GeSe2 (Fdd2), Sb substituting for Ge (site 1 of 2), 1 in 12 by DFT (PBE) => net spin moment of the cell 1 μB, largest spin moment on one atom 0.270 μB
CsAs₄F₁₃ (#82), neutral F vacancy (site 2 of 4), supercell size: 36 atoms by r2SCAN+D3(BJ) => net spin moment of the cell 1 μB, largest spin moment on one atom 0.142 μB
ordered Ge₀.₅Si₂.₅N₄ (#6), neutral N vacancy (site 8 of 8), supercell size: 28 atoms by DFT (PBE) (remark: doubtful) => net spin moment of the cell 0.462 μB, largest spin moment on one atom 0.084 μB
Cu₄In₃GaO₈ (#164), neutral In vacancy (site 2 of 2), supercell size: 48 atoms by WC => net spin moment of the cell 3 μB, largest spin moment on one atom 0.272 μB